Computed values

the gas-phase protolysis WH2Cp2 + CH3SH → WH2(CH3S)Cp + CpH; ωB97X-D3(BJ); R_W–C (reacting bond in reactant 1): 2.22 Å; Mayer's bond order for the reacting tungsten-carbon bond in the first-listed reactant: 2.46; W Hirshfeld charge (first reactant): 0.17 e; length of the hydrogen–sulfur bond that reacts in the second reactant: 1.34 Å; Mayer bond order of the reacting H-S bond in the second reactant: 0.98
the gas-phase ligand exchange WF6 + Ga(CH3)3 → W(CH3)F5 + Ga(CH3)2F; ωB97X-D3(BJ); W-C bond length in the first product (bond formed by the reaction): 2.11 Å; Mayer bond order of the new W-C bond in the first product: 1.09; Hirshfeld partial charge on the W atom of the first product: 0.93 e; interatomic distance R(Ga-F) of the newly created bond in the second product: 1.78 Å; Mayer bond order of the second product's new gallium–fluorine bond: 0.93; q(Ga) (Hirshfeld, second product): 0.59 e